Computed values

AgAlGe2O6 (C2/c), Ag vacancy, in equilibrium with the phases into which the crystal would decompose
functional: r2SCAN with HSE06 band edges
remark: further charges may be stable
formation energy with Fermi level at valence band top (charge 0): 0.36 eV
formation energy with Fermi level at valence band top (charge -1): 1.73 eV

ScWN₃ (P2₁/m), O_N center, on the 2e position, fractional coordinates 0.21, 0.25, 0.61
functional: r2SCAN with HSE06 band edges
unpaired electrons (charge +1): 0.00
unpaired electrons (charge 0): 1

BaZn(CN₂)₂ (Pbca)
functional: r2SCAN meta-GGA
nearest neighbours (C–N): 1.23 Å
nearest neighbours (Zn–N): 1.99 Å
nearest neighbours (Ba–N): 2.87 Å

La3Co2Ga3 (C2/m), (001) surface, ending in half a plane of Ga over La
functional: r2SCAN meta-GGA
work function: 3.0 eV

Cu₂CdSiSe₂S₂ (C2), Hᵢ center
functional: r2SCAN with HSE06 band edges
transition level above valence band (+1/-1): 1.03 eV
transition level below conduction band (+1/-1): 0.83 eV

(100)-oriented BaSr₂Ca surface (Fm-3m), terminated by half a plane of Sr over BaCa
functional: r2SCAN meta-GGA
work function: 2.5 eV

enargite-type Cu₃PSe₄, Va_Cu center, Wyckoff 2a (0, 0.15, 0), at the chemical potential limit that most favors the defect
functional: r2SCAN with HSE06 band edges
formation energy with Fermi level in mid gap: -0.37 eV

(100)-oriented Zn₂Si₂SbAs₃ surface (C2), terminated by half a plane of SbAs over ZnSi
functional: r2SCAN meta-GGA
mean surface energy: 0.85 J/m²
empty surface states below conduction bottom: 0.46 eV
mean tensile surface stress averaged over directions: 1.5 N/m

(BiₓLa₁₋ₓ)₂S₃ (x = 0.979) (Pnma), random solid solution
functional: r2SCAN+rVV10
mixing energy: 1.0 meV/atom
interaction parameter: 0.123 eV per shared site
density: 6.77 g/cm³
volume above Vegard's law: 0.0 %

MgGeAs₂ (I-42d), Geᵢ center
functional: HSE06 hybrid DFT
remark: further charges may be stable
transition level above valence band (+2/+1): 0.87 eV
transition level below conduction band (+2/+1): 0.66 eV
transition level above valence band (+1/0): 1.05 eV
transition level below conduction band (+1/0): 0.48 eV

AgCu₂NbSe₄ (P-42m), N_Se center
functional: r2SCAN+rVV10 with HSE06 band edges
remark: further charges may be stable
unpaired electrons (charge 0): 1
unpaired electrons (charge -1): 0.00

pyrochlore Y₂Ge₂O₇, Fe_Y center
functional: r2SCAN with HSE06 band edges
emission width at 300 K (hole capture at charge -1): 0.61 eV

(10-10)-oriented Ti₅Sn₃ surface (P6₃/mcm), terminated by Sn over Ti
functional: r2SCAN meta-GGA
work function: 4.5 eV

(110)-oriented GaIrS surface (Pmn2₁), terminated by GaS over Ir
functional: r2SCAN meta-GGA
surface energy: 1.1 J/m²

(01-12)-oriented Ba₃YMnS₆ surface (R-3c), terminated by half a plane of S over S and BaY
functional: r2SCAN+rVV10
work function: 5.1 eV

m-HfO₂, (Sn_Hf + Va_O) complex
functional: HSE06 hybrid DFT
metastable transition level above valence band (+2/+1): 3.30 eV
metastable transition level below conduction band (+2/+1): 2.39 eV
metastable transition level above valence band (+1/0): 2.74 eV
metastable transition level below conduction band (+1/0): 2.95 eV

periclase (MgO), (B_Mg + N_O) complex
functional: HSE06 hybrid DFT
remark: shallow levels aren't counted
lowest stable charge: -2 e

(0001)-oriented 1T-HfS₂ surface (P-3m1), terminated by S over Hf, from the bulk band edges
functional: r2SCAN+rVV10
electron affinity: 5.2 eV

SrGaTaO₅ (C2/c), Va_Ga center
functional: HSE06 hybrid DFT
remark: further charges may be stable
transition level above valence band (+3/+2): 1.57 eV
transition level below conduction band (+3/+2): 3.65 eV
transition level above valence band (+2/0): 1.81 eV
transition level below conduction band (+2/0): 3.41 eV
transition level above valence band (0/-3): 1.87 eV
transition level below conduction band (0/-3): 3.36 eV

(151)-oriented Ba₄In₂O₇ surface (Cmcm), terminated by half a plane of Ba over InO₂, from the bulk band edges
functional: HSE06 hybrid DFT
electron affinity: 0.7 eV

tetragonal SrTiO3 (I4/mcm), Ti vacancy, in the growth that favours it most
functional: r2SCAN with HSE06 band edges
remark: further charges may be stable; By its imaginary polar vibration the perfect crystal would distort at 0 K, and these numbers are for the undistorted form
formation energy with Fermi level in mid gap: 2.87 eV

orthorhombic Ba2SiO4 (Pnma), C on O's site, site 4c at 0.49 0.25 0.58
functional: r2SCAN with HSE06 band edges
unpaired electrons (charge -2): 0.00

(110)-oriented MgIn₂SnAs₄ surface (I-42m), terminated by In₂As₂ over MgSnAs₂, from the bulk band edges
functional: HSE06 hybrid DFT
electron affinity: 4.6 eV

(100)-oriented Zr₇P₄ surface (C2/m), terminated by Zr over Zr and ZrP
functional: r2SCAN meta-GGA
surface energy: 1.9 J/m²

chalcopyrite ZnSiAs₂, Asᵢ center
functional: r2SCAN with HSE06 band edges
unpaired electrons (charge +1): 0.00
unpaired electrons (charge 0): 1
unpaired electrons (charge -1): 0.00

α-GaN, (P_N + Nᵢ) complex
functional: HSE06 hybrid DFT
remark: P_N–N_i(+5) has rearranged away from the named sites; P_N–N_i(+5) may not be converged; the host may rearrange around P_N–N_i(+5)
net spin moment (charge +5): 0 μB

wurtzite CdS (P6₃mc), F_S center
functional: HSE06 hybrid DFT
remark: further charges may be stable
transition level above valence band (+1/0): 2.20 eV
transition level below conduction band (+1/0): 0.03 eV
experimental value: CdS (P63mc): defect level below the conduction band = 35 meV (for F, donor, anion site), defect level below the conduction band = 35.1 meV, or 0.0351 eV (for F, donor, S site)

HfZr5C6 (C2/m)
functional: r2SCAN meta-GGA
energy of formation: -1.0 eV per atom

α-Al2O3 (R-3c), F on O's site next to La on Al's site
functional: HSE06 hybrid DFT
remark: the host may rearrange around F_O–La_Al(+3)
binding energy (positive if they attract) (F_O(+1) + La_Al(+2) → F_O–La_Al(+3)): -0.18 eV

(10-10)-oriented BaAg₅ surface (P6/mmm), terminated by half a plane of Ag over BaAg
functional: r2SCAN meta-GGA
work function: 3.0 eV

(001)-oriented AuRuTe₄ surface (P2/m), terminated by Te over Au and, on the other side, terminated by Te over Ru
functional: r2SCAN+rVV10
mean surface energy: 0.75 J/m²
mean tensile surface stress averaged over directions: 0.3 N/m

MgSiP₂ (Pna2₁), As_Si center
functional: r2SCAN with HSE06 band edges
transition level above valence band (+1/0): 1.49 eV
transition level below conduction band (+1/0): 1.05 eV
transition level above valence band (0/-1): 1.91 eV
transition level below conduction band (0/-1): 0.64 eV